Simulation summary

Formula	Case	Functional	Remark	Result
CHCHCHCHCHCH adsorbate on Mo(110)	-	rev-vdW-DF2	-	minimum adsorbate–surface C–Mo distance 2.17 angstrom; minimum adsorbate–surface H–Mo distance 2.08 angstrom; d_C–H of the adsorbed species 1.15 angstrom; length of the longest C-C bond within the adsorbed species 1.48 angstrom
clean (-111)-oriented slab of monoclinic HfO2	reaction Hf* + TaF5(g) → [1 Ta in Hf's place, with 1 F adsorbed]* + HfF4(g) at a top Hf atom (originally bonded to 6 O), lateral cell area of 1.31 nm²	ωB97M-V//r2SCAN+rVV10	not checked against measurements	ΔE_rxn of the conversion -0.65 eV
Al in place of one Ir atom 2.2 Å below the Ir(111) surface	-	RPBE on rescaled rev-vdW-DF2 geometries	the same calculation in rev-vdW-DF2 missed its lab check on pure metals	ΔE_sub (Al from Al(s), Ir to Ir(s)) -1.85 eV; segregation energy ΔE_seg referenced to a like site 4.4 Å beneath the surface (negative values favour this site) -0.53 eV
near-interface O vacancy in SiO2/4H-SiC(11-20)	2-coordinated site (all Si) in amorphous SiO2, 4.9 Å away from interface 1	HISS	one site in one model; shallow levels aren't counted	stable charge state q at E_F = E_V (4H-SiC) 2 e; stable charge state for E_F at the 4H-SiC conduction band minimum 0.00 e
interstitial O in amorphous In-Ga-Zn oxide (In:Ga:Zn = 5:1:3)	at a site where it rests at charge 0 as a peroxide ion, with O bonded to In at 2.15 Å, In at 2.15 Å, Ga at 2.33 Å, and O bonded to Ga at 1.91 Å, In at 2.51 Å, Fermi level at the conduction band minimum, against ½O2	HSE06	a learned potential made the glass; not checked against measurements, and a related check on crystals missed; one site in one model	defect formation energy, q = 0 0.81 eV; defect formation energy, q = -2 -0.59 eV
Si(100)-(2×1):H with one H on each dimer atom	etch step (*Si)2(*SiH)SiH + HF(g) + H2O(g) → (*Si)2SiHF + *SiH2 + H2O(g) (HF breaking the Si-Si dimer bond, with H2O as the proton's relay), lateral cell area of 1.18 nm²	r2SCAN+rVV10	-	lower bound on the imaginary-mode wavenumber of the transition state 249 cm-1
gas-phase reaction ZnCl(OEt) → ZnCl(OH) + C2H4	-	CCSD(T)//PBE0-D3(BJ)	not checked against measurements	enthalpy of activation at 298 K (one step) 252.1 kJ mol⁻¹
hcp Ru(0001) on both sides of 3.5 B atoms per nm²	listed in order from bottom to top, close-packed rows aligned in plane	LAK + Landauer transport	the same calculation in r2SCAN missed its lab check on sharp joins of pure metals; an idealized interface	area-normalized resistance 0.403 fΩ m²; average electron reflection coefficient 40.8 %; Landauer conductance per unit area 1.011 ×10¹⁵ S/m²
gaseous SiBr3⁺	singlet, cation of: tribromosilyl radical	ωB97X-D3(BJ)	-	ZPE correction 0.122 eV
clean Si(001)-2×1, strained by +1.5% in its plane	neutral C atom on Si's site, 2.44 nm² cell	rev-vdW-DF2//r2SCAN+rVV10	r2SCAN+rVV10 missed its lab check	segregation energy from the ninth atomic layer to the top atomic layer (negative if favourable) -0.84 eV; segregation energy from the ninth atomic layer to the second atomic layer (negative if favourable) -0.19 eV; segregation energy from the ninth atomic layer to the third atomic layer (between the dimer rows) (negative if favourable) 0.42 eV; segregation energy from the ninth atomic layer to the third atomic layer (under a dimer row) (negative if favourable) -0.66 eV; segregation energy from the ninth atomic layer to the fourth atomic layer (between the dimer rows) (negative if favourable) 0.28 eV; segregation energy from the ninth atomic layer to the fourth atomic layer (under a dimer row) (negative if favourable) -0.64 eV
polar Pca2₁ Hf0.5Zr0.5O2 containing Be on 3.12% of cation sites together with compensating O-site vacancies on 1.56% of O sites	coherently strained (111) film, +2% biaxial, disorder represented by one Zr16Hf15BeO63 quasirandom cell, single ferroelectric domain, 1-axis long, 3-axis parallel to the fluorite-referenced polarization	r2SCAN+rVV10	not checked against measurements	e33 -1.09 C/m²; e31 -1.75 C/m²; e32 -1.56 C/m²; e15 -0.12 C/m²; e24 0.88 C/m²
a-InGaZnO4 (6.9 OH/nm²)	reaction O-GaCl2* + H2O → O-GaCl(OH)* + HCl (co-reactant's ligand exchange; following O-H* + GaCl3 → O-GaCl2* + HCl; the grafted Ga is bonded to one O and one OH of the surface), periodic cell with a 1.16 nm² cross section	transition-state theory on RPBE//r2SCAN+rVV10	r2SCAN+rVV10 missed its lab check on barriers; one patch of a glass that a learned potential made; the barrier may be largely the molecule's release from another site; the products lie above the transition state	log10 of the barrier-crossing rate in s⁻¹ per vacant site from the gas phase at 100 °C and 1 Torr -6.8; log10 of the barrier-crossing rate in s⁻¹ per vacant site from the gas phase at 200 °C and 1 Torr -4.9; log10 of the barrier-crossing rate in s⁻¹ per vacant site from the gas phase at 300 °C and 1 Torr -3.7; log10 of the barrier-crossing rate in s⁻¹ per vacant site from the gas phase at 400 °C and 1 Torr -2.7; log10(k_f/s⁻¹) at 100 °C starting from the adsorbed pre-reaction complex 2.3